formula & symmetry & case & theory & remark & E_vac − E_CBM [eV] & lab value \\
\hline
hexagonal diamond (C) & - & (0001) surface plane, H-terminated 14.6 Å slab & DFT-PBEsol & - & 0.77 & - \\
AlPO4 & I-4, tetragonal & (100) surface plane, film thickness 5.1 Å & DFT-PBEsol & - & 2.73 & - \\
Ga2AsSb & R3m & (11-20) surface, 10.4 Å film & DFT-PBE & - & 4.04 & - \\
SiSn & P-6m2 & (0001) surface, 21.1 Å film, hydrogen-capped & DFT-PBE & - & 4.24 & - \\
GeSb2Te4 & R3m, rhombohedral & nanosheet, 1L & DFT (LDA) & doubtful & 5.04 & - \\
GeSb2Se4 & R3m & sheet, 1 layer & r2SCAN+rVV10 & doubtful & 5.56 & - \\
α-SnO & P4/nmm & sheet, 3 layers & PBE+D3(BJ) & - & 3.79 & SnO (P4/nmm): electron affinity = 3.8 eV (printed film about 4 nm thick, UPS) \\
ordered Hf0.5Zr0.5O2 & Pc, monoclinic & (010) surface plane, film thickness 10.5 Å & PBE0@PBE & - & 2.26 & - \\
Hf2ZrS4Se2 & C2/m, monoclinic & nanosheet, 1L & vdW-DF-cx & - & 5.12 & - \\
ordered AlP0.5As0.5 & R3m, rhombohedral & (11-20) surface plane, film thickness 9.9 Å & PW91 & - & 4.67 & - \\
ordered Sc0.5Ga0.5N & P3m1, trigonal & (11-20) surface plane, film thickness 6.7 Å & DFT-PBEsol & - & 2.48 & - \\
cubic BaCl2 & Fm-3m & (111) surface, 8.5 Å film & PBE0@PBE & - & 1.17 & - \\
Pb4SnSe5 & R-3m & (010) surface, 4.3 Å film & DFT-HSE06 & - & 3.12 & - \\
SnS2 & I-42d, tetragonal & (110) surface plane, film thickness 12.2 Å & r2SCAN+D3(BJ) & - & 4.86 & SnS2 (P-3m1): electron affinity = 4.16 eV (single crystal, 300 K, slight surface contamination, possible band bending, XPS and IPES) \\
ordered Sc0.5In0.5N & Pmmn, orthorhombic & (010) surface plane, film thickness 4.6 Å & rev-vdW-DF2 & - & 3.11 & - \\
HfNF & F-43m & (110) surface, 16.3 Å film & DFT-PBEsol & - & 1.82 & - \\
WSSe & P-3m1, trigonal & nanosheet, N = 4 layers & optB88-vdW & - & 3.87 & - \\
YScInN3 & I4mm, tetragonal & (110) surface plane, film thickness 9.4 Å & DFT-r2SCAN & - & 2.57 & - \\
ZnSnSb2 & I-42d, tetragonal & (110) surface plane, film thickness 8.9 Å & DFT-PBEsol & - & 4.49 & - \\
CdInAlO4 & R3m, rhombohedral & (11-20) surface plane, film thickness 6.7 Å & DFT-PBE & - & 4.82 & - \\
ordered Al0.75Ga0.25P & Cm, monoclinic & (010) surface plane, film thickness 3.9 Å & DFT-PBE & - & 3.79 & - \\
rutile TiO2 & - & (100) surface plane, film thickness 9.3 Å & DFT-PBE & - & 5.28 & TiO2 (rutile, P42/mnm): electron affinity = 4 eV (single crystal, derived from Au barrier height, assuming effective mass 9 m0, Au Schottky barrier) \\
GeS & - & sheet & DFT-r2SCAN & - & 3.24 & - \\
matlockite-type PbFBr & - & nanosheet, N = 2 layers & DFT (LDA) & - & 4.68 & - \\